Calculated properties

| Compound | Space group | Case | Theory | Remark | Volume [Å³/atom] |
|---|---|---|---|---|---|
| Cr$_{2}$SeTe | P$\bar{3}$m1 | - | PBE | - | 21.1 |
| Sn$_{2}$Cd$_{3}$Mg$_{3}$O$_{8}$ | Pmm2 | - | PBE | - | 13.2 |
| PbSi$_{4}$CGe$_{4}$ | R3m | - | PBEsol | - | 21.0 |
| FeNb | Cmmm | - | PBEsol | not the ground state | 14.1 |
| Sn$_{3}$S$_{2}$Se | P$\bar{3}$m1 | - | PBE | - | 25.9 |
| In$_{3}$AsSb$_{2}$ | I$\bar{4}$m2 | (100)-plane biaxial strain: -0.75% | MACE-MPA-0 (machine-learned potential) | - | 33.6 |
| Al$_{5}$Rh$_{4}$Ni | P4/m | - | PET-OMat-S (machine-learned potential) | - | 13.3 |
| WSSe | P-3m1 | -1% biaxial strain in the (0001) plane | PET-MAD-S 1.6+D3(BJ) (machine-learned potential) | - | 19.0 |
| Si$_{2}$GeO$_{6}$ | C2 | - | rigid-ion Morse (force field) | - | 13.7 |
| ZnSnPBi | Pmm2 | - | r2SCAN | - | 28.2 |
| In2Ga2Se3Te | Cm | - | PET-OMAD-S+D3(BJ) (machine-learned potential) | - | 26.3 |
| cubic antiperovskite Ba$_{3}$NAs | - | +1% strain applied along the [111] axis | LDA | - | 30.2 |